Fe2MnAl (space group F-43m, no. 216) / r2SCAN / plasma frequency 5.48 eV / rms Fermi velocity ⟨v_F²⟩^(1/2) 6.63 ×10⁵ m/s / bulk resistivity × electron mean free path 12.6 ×10⁻¹⁶ Ω m² / spin polarization of the current 94 %